## Ga8N3P3Sb2 [Pm], neutral N interstitial, 32-atom cell, from the pure elements
PET-MAD-S 1.6 (machine-learned potential) results
formation enthalpy: 1.18 eV

## hexagonal Hf10In3Sb3 [#189], neutral O interstitial, 32-atom cell, from the pure elements
MACE-MPA-0 (machine-learned potential) results
formation enthalpy: -4.99 eV

## trigonal RuAl6Si2 [#157], neutral Si vacancy, 27-atom cell, from the pure elements
OFR2 results
formation enthalpy: 1.36 eV

## tetragonal Ga4NP2As [#115], neutral Ga on the As site, 32-atom cell, from the pure elements
r2SCAN results
formation enthalpy: 1.86 eV

## orthorhombic La2NiS [#63], neutral La vacancy (7-fold site), 32-atom cell, from the pure elements
PET-MAD-S 1.6 (machine-learned potential) results
formation enthalpy: 2.67 eV

## trigonal TiV2MoN4 [#156], neutral N vacancy (next to 3 Mo and 3 V), 32-atom cell, from the pure elements
PBEsol results
formation enthalpy: 2.93 eV

## ZrNb3V8 [P3m1], neutral Nb vacancy (next to 4 Nb and 12 V), 36-atom cell, from the pure elements
PBEsol results
formation enthalpy: 5.57 eV

## tetragonal Fe5GaAl2 [#139], neutral Fe vacancy (next to 8 Fe), 32-atom cell, from the pure elements
r2SCAN results
remark: doubtful: it relaxed to a cell whose proportions differ from the given one's by over 8%
formation enthalpy: 2.09 eV

## trigonal LaY2Ga6 [#162], neutral Ga vacancy, 27-atom cell, from the pure elements
PBEsol results
formation enthalpy: 1.98 eV

## rhombohedral HfGe3Si2N8 [#160], neutral N vacancy (next to 2 Ge, 1 Hf and 1 Si), 28-atom cell, from the pure elements
PET-OMat-S (machine-learned potential) results
formation enthalpy: 2.13 eV

## rhombohedral ordered W0.5Mo0.5 [#146], neutral Mo vacancy (12-fold site), 32-atom cell, Mo-rich
LDA results
remark: doubtful: it includes the strain energy of another functional's geometry
formation enthalpy: 4.16 eV

## monoclinic MnTe2S6 [#12], neutral interstitial Te, 27-atom cell, from the pure elements
PET-OMat-S (machine-learned potential) results
remark: doubtful: it includes the strain energy of another functional's geometry
formation enthalpy: 1.86 eV

## monoclinic tellurium tetrabromide [#15], neutral He interstitial, 30-atom cell, Te-rich
r²SCAN+D3(BJ) results
formation enthalpy: 0.25 eV

## tetragonal NbMnRu2 [#123], neutral Ru on the Nb site, 32-atom cell, from the pure elements
PBEsol results
remark: doubtful
formation enthalpy: 2.36 eV

## orthorhombic FeCo5Al6 [#65], neutral Al on the Co site (site 3 of 3), 36-atom cell, from the pure elements
r²SCAN+rVV10 results
formation enthalpy: 1.65 eV

## triclinic ordered ZnS0.25Te0.75 [#1], neutral S vacancy, 32-atom cell, from the pure elements
OFR2 results
remark: doubtful: it includes the strain energy of another functional's geometry
formation enthalpy: 3.49 eV